First-principles data

r2SCAN meta-GGA run on LaGa2Al4 (Cmmm), (100) surface, 6.3 Å film (remark: doubtful) finished: density of states within about 0.2 eV of the Fermi energy = 0.480 states/eV per atom
HSEsol run on Hf3C2Sb (P6_3/mmc), neutral C interstitial, 36-atom cell finished: density of states within about 0.4 eV of the Fermi energy = 0.259 states/eV per atom
HISS run on RhMgSb (F-43m), (110)-oriented surface, 10.9 Å film finished: density of states within about 0.2 eV of the Fermi energy = 0.541 states/eV per atom
DFT (PBEsol) run on MgCa5Te4S2 (C2/m) (remark: doubtful: the cell and its end members may not have kept one structure) finished: Ca5MgS6–Ca5MgTe6 mixing energy (C2/m endmembers as reference) = 49.15 meV atom⁻¹